{"formula": "ZrO2", "sg": "P42/nmc", "xc": "DFT-r2SCAN", "remark": "doubtful: it includes the strain energy of another functional's geometry", "formation energy [eV/atom]": -3.8, "measured": "ZrO2 (monoclinic, P21/c): formation enthalpy = -1094.3 kJ/mol (298 K)"}
{"formula": "hexagonal W-Pb compound WPb2", "sg": "P6222, No. 180", "case": "(0001) slab, 12.7 Å slab", "xc": "DFT-PBE", "work function [eV]": 4.1}